- monoclinic HfO2 (P2_1/c), molybdenum interstitial, spin magnetic moments of 1 and 0 μB in charge states -3 and -4, respectively: HSE06 (remark: one charge is never the lowest (negative U); such barriers missed their lab check, and real ones can be far lower) height of the crossing point above the initial-state minimum in the configuration coordinate diagram, electron capture at q = -3 0.23 eV, activation barrier for capture of an electron at charge -3, Marcus model 0.18 eV